DFT results

We ran PBE+U on Li<sub>3</sub>Mn<sub>5</sub>Ag<sub>4</sub>O<sub>12</sub> (No. 12) and found that its length of lattice vector a is 5.431 angstrom, its lattice parameter b is 8.859 angstrom, its unit-cell edge length c is 12.36 angstrom and its cell angle beta (conventional cell) is 101.7 deg.
When V3Mn3O8 (R-3m) is calculated with PBE+U, the length of lattice vector a is 6.127 angstrom and the unit-cell edge length c is 15.19 angstrom.